HSE06 gives Zr3TaAl2C2 [Cm] (remark: doubtful: it includes the strain energy of another functional's geometry) a mixing enthalpy with respect to P63/mmc Ta<sub>2</sub>AlC and P63/mmc Zr<sub>2</sub>AlC of -14.12 meV atom⁻¹.